WC (space group P6̄m2), Ru randomly substituted for W, 2.9 defects per 100 lattice sites, i.e. 6% of the W sublattice by DFT (PBEsol) → minimum interatomic distance r_min for Ru-Ru pairs 4.03 Å, minimum interatomic distance r_min for Ru-W pairs 2.81 Å, minimum interatomic distance r_min for Ru-C pairs 2.17 Å, minimum interatomic distance r_min for W-W pairs 2.81 Å, minimum interatomic distance r_min for W-C pairs 2.16 Å, minimum interatomic distance r_min for C-C pairs 2.79 Å